Calculated properties

L12 TaCo3 (Pm-3m), +2.4% (111) biaxial strain; DFT (LDA); softest optical mode frequency at q = 0 (negative if unstable) 159.4 1/cm
ScCo2Al (Fm-3m); hybrid DFT (HSE06) (remark: doubtful: the run may have ended in a false, metastable or unconverged electronic or spin state); softest optical mode frequency at q = 0 (negative if unstable) 252.1 1/cm
CdHfN2 (R-3m), +1.6% biaxial strain parallel to (0001), zero out-of-plane strain; DFT (r2SCAN); softest optical mode frequency at q = 0 (negative if unstable) 59.56 1/cm; mean high-frequency relative permittivity 8.637; orientationally averaged refractive index in the long-wavelength limit 2.939; optical birefringence (extraordinary minus ordinary) -0.205
PtPdNi2Si2 (P4mm); DFT (PBEsol); softest optical mode frequency at q = 0 (negative if unstable) 107.1 1/cm; ρ_ab (phonon-limited, 300 K) 10.39 micro-ohm cm; ρ_ph(300 K) along c 13.23 micro-ohm cm; e-ph coupling constant 0.121; electron MFP at 300 K 25.50 nm
Li2MgZn (Fm-3m); HSE12s; softest optical mode frequency at q = 0 (negative if unstable) 133.1 1/cm
MnRhPtIn (F-43m); PET-OMat-S (machine-learned potential); softest optical mode frequency at q = 0 (negative if unstable) 114.8 1/cm
Na2H2ClF3 (Pm), +4.5% biaxial strain in the (001) plane, other dimensions held; DFT (PBEsol); softest optical mode frequency at q = 0 (negative if unstable) 59.74 1/cm
TlGaPBi (Cc); MACE-MPA-0 (machine-learned potential); softest optical mode frequency at q = 0 (negative if unstable) 30.05 1/cm
Cd2SnPbAs4 (I-42m); PET-MAD-S 1.6 (machine-learned potential) (remark: metallic, and in good metals electrons carry most of the heat; the lattice part leaves out scattering by electrons, so may be too high); softest optical mode frequency at q = 0 (negative if unstable) 42.72 1/cm; direction-averaged lattice contribution to the thermal conductivity at 300 K 9.635 W/m·K; κ_ph(300 K) perpendicular to the c axis 10.01 W/m·K; c-axis phonon thermal conductivity κ_ph at T = 300 K 8.890 W/m·K; κ_l,avg (300 K, no isotope scattering) 9.781 W/m·K
RbAgGaF5 (Pmmm); r²SCAN+D4; softest optical mode frequency at q = 0 (negative if unstable) 35.08 1/cm; mean high-frequency relative permittivity 2.196; orientationally averaged refractive index in the long-wavelength limit 1.482
RbCdClBr2 (P2_1/m), +0.75% (001) biaxial strain; DFT (PBEsol); softest optical mode frequency at q = 0 (negative if unstable) 35.90 1/cm; mean high-frequency relative permittivity 3.330; orientationally averaged refractive index in the long-wavelength limit 1.825
Sr4Sc4In3Ga (I4mm), under uniaxial strain of +2% in the [110] direction; hybrid DFT (HSE06); softest optical mode frequency at q = 0 (negative if unstable) 59.41 1/cm